Compound & System & Functional & min. Cl-Ir interatomic distance, d$_{min}$ [angstrom] & net Bader charge of the Cl solute atom [e] & Δδ$_{n}$ (normal expansion, relative to clean GB) [angstrom] \\
\hline
Cl impurity in a Σ5(001) twist boundary of FCC Ir & substitutional at Ir site, 2.71 solute atoms/nm² & r²SCAN & 2.24 & -0.36 & 0.06 \\